Calculated properties

Compound	Space group	System	Method	Result
TiWO4	Pmmm, #47	-	DFT-PBEsol	DOS within ~0.4 eV of E_F 0.451 states/eV per atom
Ga4C	R-3m	+0.5% biaxial strain in the (0001) plane	DFT-PBE	DOS within ~0.4 eV of E_F 0.304 states/eV per atom; strain energy 0.203 meV atom⁻¹; average in-plane normal stress (+ tensile, − compressive) 0.456 GPa